Calculations on silver-site tantalum (Ta_Ag) (site 1 of 2) in Ag3PS4 [Pmn21] (substituted fraction x = 1/12) with r2SCAN yield a substitution energy of 0.46 eV.